DFT results

CaNi₂P₂(100) (space group I4/mmm) (thickness t = 7.7 Å) was studied in DFT-PBEsol, where its DOS within ~0.2 eV of EF equals 0.498 states/eV per atom.